1. CaNi6Al12 (R-3m): r²SCAN formation energy per atom -0.5 eV per atom
2. tetragonal SrMg3GeN4 (I4_1/a, No. 88): r²SCAN density-of-states mass of conduction electrons 0.26 m_0, effective density of states in the conduction band at 300 K 3.4e+18 per cm³, energy separation to the next conduction band 0.66 eV, m_h 2.8 m_0, density-of-states mass m_d* for holes 4.4 m_0, effective density of states for holes at T = 300 K 2.3e+20 per cm³